Calculated properties

We ran r²SCAN on Ba5Mo2N7 in P-1 and found that its average Ba Bader charge is 1.42 e, its average Mo Bader charge is 1.93 e and its average N Bader charge is -1.56 e.

We ran r²SCAN on Mg2Ag4Ga5 in Immm, orthorhombic and found that its average Mg Bader charge is 1.53 e, its average Ag Bader charge is -0.66 e and its average Ga Bader charge is -0.09 e.

When SrMg3(CO3)4 in R32 is calculated with r²SCAN, the average Sr Bader charge is 1.68 e, the average Mg Bader charge is 1.79 e, the average C Bader charge is 2.39 e and the average O Bader charge is -1.38 e.

When GdNpO4 in P4/mmm is calculated with r2SCAN+U, the average Gd Bader charge is 2.19 e, the average Np Bader charge is 2.75 e and the average O Bader charge is -1.23 e.

When BaCuIrO6 in C2, monoclinic is calculated with r²SCAN, the average Ba Bader charge is 1.71 e, the average Cu Bader charge is 1.37 e, the average Ir Bader charge is 2.40 e and the average O Bader charge is -0.91 e.

When Zr4AlSnC2 in P-6m2, hexagonal is calculated with r²SCAN, the average Zr Bader charge is 1.59 e, the average Al Bader charge is -0.97 e, the average Sn Bader charge is -0.98 e and the average C Bader charge is -2.20 e.

When ScFeRu in Imma, orthorhombic is calculated with r²SCAN, the average Sc Bader charge is 1.52 e, the average Fe Bader charge is -0.25 e and the average Ru Bader charge is -1.27 e.

We ran r²SCAN on La5CoAu2N in Cmc2_1, orthorhombic and found that its average La Bader charge is 1.33 e, its average Co Bader charge is -1.43 e, its average Au Bader charge is -1.74 e and its average N Bader charge is -1.74 e.

We ran r²SCAN on Ba3Mg4Zn4 in I-43m, cubic and found that its average Ba Bader charge is 1.11 e, its average Mg Bader charge is 1.18 e and its average Zn Bader charge is -2.01 e.

We ran r2SCAN+rVV10 on Y4AuPTe2 in P2/m, monoclinic and found that its average Y Bader charge is 1.75 e, its average Au Bader charge is -2.09 e, its average P Bader charge is -2.04 e and its average Te Bader charge is -1.43 e.

We ran r2SCAN+rVV10 on C8N2F4 in P2_12_12_1, orthorhombic and found that its average C Bader charge is 0.64 e, its average N Bader charge is -1.22 e and its average F Bader charge is -0.66 e.

We ran r²SCAN on YAu6Ga2 in C2/m and found that its average Y Bader charge is 1.88 e, its average Au Bader charge is -0.48 e and its average Ga Bader charge is 0.50 e.

When La5B2N6 in C2/m, monoclinic is calculated with r²SCAN, the average La Bader charge is 1.82 e, the average B Bader charge is 1.26 e and the average N Bader charge is -1.94 e.

We ran r²SCAN on CaMg3Cu in Cmmm and found that its average Ca Bader charge is 1.28 e, its average Mg Bader charge is 0.66 e and its average Cu Bader charge is -3.25 e.

We ran r2SCAN+rVV10 on HoInTe2 in R-3m and found that its average Ho Bader charge is 1.75 e, its average In Bader charge is 0.57 e and its average Te Bader charge is -1.16 e.

When CoIr3 in C2/m, monoclinic is calculated with r²SCAN, the average Co Bader charge is 0.53 e and the average Ir Bader charge is -0.18 e.